{"compound": "rutile-type molybdenum dioxide", "system": "(110) facet, film thickness 6.9 Å", "method": "SCAN+rVV10", "work function [eV]": 5.86, "experiment": "MoO2 (P21/c): work function = 5.9 eV (photoemission spectroscopy)"}
{"compound": "Ti2Ag", "space_group": "I4/mmm", "system": "(101) surface, 5.6 Å film", "method": "HISS", "work function [eV]": 3.38}